DFT results

ωB97M-V/SMD//B3LYP-D4 predicts that the reaction intermediate for cleavage of the Ge–Si bond in Ge(SiH$_3$)(OH)$_2$-SiH$_3$ (SiGe cluster model) by NH$_3$ in aqueous solution (3 further explicit waters, etchant at 1 mol/L, direct path with no adduct; at this point: with the bond broken and a new group on the center) has an intrinsic atomic orbital charge on the central Ge of 1.27 e, an intrinsic atomic orbital charge on the leaving Si of -0.26 e and a Ge-N Wiberg bond order (new bond) of 0.59.
ωB97M-V/SMD//B3LYP-D4 predicts that the GeSn model cluster GeH$_2$(OH)-SnH$_3$ at the second intermediate of its germanium–tin bond cleavage by HF in aqueous medium (3 further explicit waters, etchant at 1 mol/L, associative path; at this point: with the bond broken and a new group on the center) has an intrinsic atomic orbital charge on the central Ge of 1.25 e, an intrinsic atomic orbital charge on the leaving Sn of -0.05 e and a Ge-F Wiberg bond order (new bond) of 0.57.
ωB97M-V/SMD//B3LYP-D4 gives the second intermediate in the aqueous cleavage of the Ge-H bond of Ge(SiH3)F2-H (a cluster model of SiGe) by OH⁻ (3 further explicit waters, etchant at 1 mol/L, associative path; at this point: with the bond broken and a new group on the center) an intrinsic atomic orbital charge on the central Ge of 1.39 e, an intrinsic atomic orbital charge on the leaving H of -0.54 e and a Ge-O Wiberg bond order (new bond) of 0.84.
ωB97M-V/SMD//B3LYP-D4 predicts that the second intermediate in the aqueous oxidation of the Ge-Sn bond of GeF3-SnH3 (a cluster model of GeSn) by peracetic acid (3 further explicit waters, etchant at 1 mol/L, multistep oxidation; at this point: with the bond broken and nothing in its place) has an intrinsic atomic orbital charge on the central Ge of 1.00 e and an intrinsic atomic orbital charge on the leaving Sn of 1.05 e.
ωB97M-V/SMD//B3LYP-D4 gives the third transition state for cleavage of the Ge–Si bond in the SiGe cluster model Ge(SiH$_3$)$_2$F-SiH$_3$ by OH⁻ in aqueous solution (3 further explicit waters, etchant at 1 mol/L, associative path; at this point: H transfer) an intrinsic atomic orbital charge on the central Ge of 0.87 e and an intrinsic atomic orbital charge on the leaving Si of -0.02 e.
ωB97M-V/SMD//B3LYP-D4 gives the second intermediate in the aqueous oxidation of the Ge-Si bond of Ge(OSiH3)3-SiH3 (a cluster model of SiGe under its native oxide) by peracetic acid (3 further explicit waters, etchant at 1 mol/L, multistep oxidation; at this point: with the bond broken and nothing in its place) an intrinsic atomic orbital charge on the central Ge of 0.87 e and an intrinsic atomic orbital charge on the leaving Si of 1.03 e.
ωB97M-V/SMD//B3LYP-D4 gives the third transition state in the aqueous cleavage of the Ge-Sn bond of Ge(OH)3-SnH3 (a cluster model of GeSn) by F⁻ (3 further explicit waters, etchant at 1 mol/L, associative path; at this point: Ge-O forms) an intrinsic atomic orbital charge on the central Ge of 1.82 e, an intrinsic atomic orbital charge on the leaving Sn of -0.21 e and a Ge-O Wiberg bond order (forming bond) of 0.07.
ωB97M-V/SMD//B3LYP-D4 gives the third transition state for cleavage of the Ge–Si bond in the SiGe cluster model Ge(SiH$_3$)(OH)$_2$-SiH$_3$ by HF$_2$⁻ in aqueous solution (3 further explicit waters, etchant at 1 mol/L, associative path; at this point: H transfer) an intrinsic atomic orbital charge on the central Ge of 1.34 e and an intrinsic atomic orbital charge on the leaving Si of -0.08 e.
ωB97M-V/SMD//B3LYP-D4 gives the third transition state in the aqueous cleavage of the Ge-Ge bond of Ge(GeH3)(OH)2-GeH3 (a cluster model of germanium) by water (helped by F⁻) (3 further explicit waters, etchant at 1 mol/L, direct path with no adduct; at this point: H transfer) an intrinsic atomic orbital charge on the central Ge of 1.32 e and an intrinsic atomic orbital charge on the leaving Ge of -0.20 e.
ωB97M-V/SMD//B3LYP-D4 gives the intermediate in the aqueous cleavage of the Ge-Si bond of Ge(SiH3)(OH)2-SiH3 (a cluster model of SiGe) by HCl (3 further explicit waters, etchant at 1 mol/L, its parts already together, direct path with no adduct; at this point: with the bond broken and a new group on the center) an intrinsic atomic orbital charge on the central Ge of 1.15 e, an intrinsic atomic orbital charge on the leaving Si of -0.27 e and a Ge-Cl Wiberg bond order (new bond) of 0.83.
ωB97M-V/SMD//B3LYP-D4 gives IM2 (aqueous Ge–Si cleavage by OH⁻, GeHF$_2$-SiH$_3$ cluster model of SiGe) (3 further explicit waters, etchant at 1 mol/L, associative path; at this point: with the bond broken and a new group on the center) an intrinsic atomic orbital charge on the central Ge of 1.61 e, an intrinsic atomic orbital charge on the leaving Si of -0.23 e and a Ge-O Wiberg bond order (new bond) of 0.85.
ωB97M-V/SMD//B3LYP-D4 gives the third transition state in the aqueous cleavage of the Ge-Si bond of GeHF2-SiH3 (a cluster model of SiGe) by OH⁻ (3 further explicit waters, etchant at 1 mol/L, associative path; at this point: H transfer) an intrinsic atomic orbital charge on the central Ge of 1.59 e and an intrinsic atomic orbital charge on the leaving Si of -0.10 e.
ωB97M-V/SMD//B3LYP-D4 gives the second intermediate in the aqueous cleavage of the Ge-Ge bond of Ge(GeH3)(OH)2-GeH3 (a cluster model of germanium) by HF with acetic acid (3 further explicit waters, etchant at 1 mol/L, its parts already together, associative path; at this point: with the bond broken and a new group on the center) an intrinsic atomic orbital charge on the central Ge of 1.39 e, an intrinsic atomic orbital charge on the leaving Ge of -0.37 e and a Ge-F Wiberg bond order (new bond) of 0.62.
ωB97M-V/SMD//B3LYP-D4 gives the third intermediate in the aqueous cleavage of the Ge-Si bond of Ge(OH)2F-SiH3 (a cluster model of SiGe) by HF2⁻ (3 further explicit waters, etchant at 1 mol/L, associative path; at this point: with the bond broken and a new group on the center) an intrinsic atomic orbital charge on the central Ge of 1.89 e and an intrinsic atomic orbital charge on the leaving Si of -0.27 e.
ωB97M-V/SMD//B3LYP-D4 predicts that the second transition state in the aqueous cleavage of the Ge-Ge bond of Ge(GeH3)3-GeH3 (a cluster model of germanium) by OH⁻ (3 further explicit waters, etchant at 1 mol/L, direct path with no adduct; at this point: H transfer) has an intrinsic atomic orbital charge on the central Ge of 0.45 e and an intrinsic atomic orbital charge on the leaving Ge of -0.04 e.
ωB97M-V/SMD//B3LYP-D4 predicts that the second transition state in the aqueous cleavage of the Ge-Ge bond of GeH2(GeH3)-GeH3 (a cluster model of germanium) by OH⁻ with N(CH3)4⁺ (3 further explicit waters, etchant at 1 mol/L, its parts already together, direct path with no adduct; at this point: H transfer) has an intrinsic atomic orbital charge on the central Ge of 0.67 e and an intrinsic atomic orbital charge on the leaving Ge of -0.05 e.
ωB97M-V/SMD//B3LYP-D4 gives the second intermediate in the aqueous cleavage of the Ge-Sn bond of Ge(OH)3-SnH3 (a cluster model of GeSn) by F⁻ (3 further explicit waters, etchant at 1 mol/L, associative path; at this point: with the bond broken and a new group on the center) an intrinsic atomic orbital charge on the central Ge of 1.83 e, an intrinsic atomic orbital charge on the leaving Sn of -0.16 e and a Ge-F Wiberg bond order (new bond) of 0.62.
ωB97M-V/SMD//B3LYP-D4 gives the third transition state in the aqueous cleavage of the Ge-Ge bond of Ge(GeH3)(OH)2-GeH3 (a cluster model of germanium) by water (3 further explicit waters, in pure water, associative path; at this point: 2 H transfers) an intrinsic atomic orbital charge on the central Ge of 1.34 e and an intrinsic atomic orbital charge on the leaving Ge of -0.33 e.
ωB97M-V/SMD//B3LYP-D4 predicts that the reaction intermediate for Ge–Si bond cleavage by OH⁻ in the SiGe cluster model GeH(GeH$_3$)(SiH$_3$)-SiH$_3$ in aqueous solution (3 further explicit waters, etchant at 1 mol/L, direct path with no adduct; at this point: with the bond broken and a new group on the center) has an intrinsic atomic orbital charge on the central Ge of 0.49 e, an intrinsic atomic orbital charge on the leaving Si of -0.28 e and a Ge-O Wiberg bond order (new bond) of 0.71.
ωB97M-V/SMD//B3LYP-D4 predicts that the second intermediate in the aqueous cleavage of the Ge-H bond of GeH(GeH3)F-H (a cluster model of germanium) by OH⁻ (3 further explicit waters, etchant at 1 mol/L, associative path; at this point: with the bond broken and a new group on the center) has an intrinsic atomic orbital charge on the central Ge of 1.07 e, an intrinsic atomic orbital charge on the leaving H of -0.57 e and a Ge-O Wiberg bond order (new bond) of 0.84.
ωB97M-V/SMD//B3LYP-D4 gives the third intermediate in the aqueous cleavage of the Ge-Ge bond of Ge(GeH3)F2-GeH3 (a cluster model of germanium) by F⁻ (3 further explicit waters, etchant at 1 mol/L, associative path; at this point: with the bond broken and a new group on the center) an intrinsic atomic orbital charge on the central Ge of 1.45 e, an intrinsic atomic orbital charge on the leaving Ge of -0.37 e and a Ge-O Wiberg bond order (new bond) of 0.38.
ωB97M-V/SMD//B3LYP-D4 predicts that the third transition state in the aqueous cleavage of the Ge-H bond of GeH(GeH3)2-H (a cluster model of germanium) by OH⁻ (2 further explicit waters, etchant at 1 mol/L, associative path; at this point: H transfer) has an intrinsic atomic orbital charge on the central Ge of 0.57 e and an intrinsic atomic orbital charge on the leaving H of -0.47 e.
ωB97M-V/SMD//B3LYP-D4 predicts that the third intermediate in the aqueous cleavage of the Ge-Sn bond of GeF3-SnH3 (a cluster model of GeSn) by F⁻ (3 further explicit waters, etchant at 1 mol/L, associative path; at this point: with the bond broken and a new group on the center) has an intrinsic atomic orbital charge on the central Ge of 1.95 e, an intrinsic atomic orbital charge on the leaving Sn of -0.13 e and a Ge-O Wiberg bond order (new bond) of 0.61.
ωB97M-V/SMD//B3LYP-D4 predicts that the intermediate in the aqueous cleavage of the Ge-Ge bond of Ge(GeH3)F2-GeH3 (a cluster model of germanium) by HF (3 further explicit waters, etchant at 1 mol/L, direct path with no adduct; at this point: with the bond broken and a new group on the center) has an intrinsic atomic orbital charge on the central Ge of 1.48 e and an intrinsic atomic orbital charge on the leaving Ge of -0.31 e.
ωB97M-V/SMD//B3LYP-D4 gives the second transition state in the aqueous cleavage of the Ge-Ge bond of Ge(GeH3)3-GeH3 (a cluster model of germanium) by water (3 further explicit waters, in pure water, direct path with no adduct; at this point: H transfer) an intrinsic atomic orbital charge on the central Ge of 0.40 e and an intrinsic atomic orbital charge on the leaving Ge of -0.36 e.
ωB97M-V/SMD//B3LYP-D4 gives TS2 (GeH$_2$(SiH$_3$)-SiH$_3$ + NH$_3$, Ge–Si cleavage, SiGe cluster model, aq.) (3 further explicit waters, etchant at 1 mol/L, direct path with no adduct; at this point: 2 H transfers) an intrinsic atomic orbital charge on the central Ge of 0.57 e and an intrinsic atomic orbital charge on the leaving Si of 0.03 e.
ωB97M-V/SMD//B3LYP-D4 gives the fourth transition state in the aqueous cleavage of the Ge-Sn bond of GeF3-SnH3 (a cluster model of GeSn) by OH⁻ (3 further explicit waters, etchant at 1 mol/L, associative path; at this point: H transfer) an intrinsic atomic orbital charge on the central Ge of 1.86 e and an intrinsic atomic orbital charge on the leaving Sn of 0.11 e.
ωB97M-V/SMD//B3LYP-D4 gives the intermediate in the aqueous cleavage of the Ge-Si bond of GeH(OH)2-SiH3 (a cluster model of SiGe) by HF2⁻ (3 further explicit waters, etchant at 1 mol/L, direct path with no adduct; at this point: with the bond broken and a new group on the center) an intrinsic atomic orbital charge on the central Ge of 1.54 e, an intrinsic atomic orbital charge on the leaving Si of -0.25 e and a Ge-F Wiberg bond order (new bond) of 0.60.
ωB97M-V/SMD//B3LYP-D4 predicts that the fourth transition state in the aqueous oxidation of the Ge-Si bond of GeH2(SiH3)-SiH3 (a cluster model of SiGe) by H2O2 with F⁻ (3 further explicit waters, etchant at 1 mol/L, its parts already together, multistep oxidation; at this point: Ge-O forms, O-O breaks and H transfer) has an intrinsic atomic orbital charge on the central Ge of -0.37 e, an intrinsic atomic orbital charge on the leaving Si of 1.06 e and a Ge-O Wiberg bond order (forming bond) of 0.16.
ωB97M-V/SMD//B3LYP-D4 gives the intermediate in the aqueous cleavage of the Ge-Ge bond of GeH2(OH)-GeH3 (a cluster model of germanium) by water (3 further explicit waters, in pure water, direct path with no adduct; at this point: with the bond broken and a new group on the center) an intrinsic atomic orbital charge on the central Ge of 1.18 e and an intrinsic atomic orbital charge on the leaving Ge of -0.36 e.
ωB97M-V/SMD//B3LYP-D4 predicts that the second intermediate in the aqueous oxidation of the Ge-Si bond of Ge(SiH3)3-SiH3 (a cluster model of SiGe) by HO2⁻ (3 further explicit waters, etchant at 1 mol/L, multistep oxidation; at this point: with the bond broken and nothing in its place) has an intrinsic atomic orbital charge on the central Ge of -0.60 e and an intrinsic atomic orbital charge on the leaving Si of 1.01 e.
ωB97M-V/SMD//B3LYP-D4 gives the intermediate in the aqueous cleavage of the Ge-Ge bond of GeH(GeH3)(SiH3)-GeH3 (a cluster model of SiGe) by OH⁻ (3 further explicit waters, etchant at 1 mol/L, direct path with no adduct; at this point: with the bond broken and a new group on the center) an intrinsic atomic orbital charge on the central Ge of 0.50 e, an intrinsic atomic orbital charge on the leaving Ge of -0.39 e and a Ge-O Wiberg bond order (new bond) of 0.71.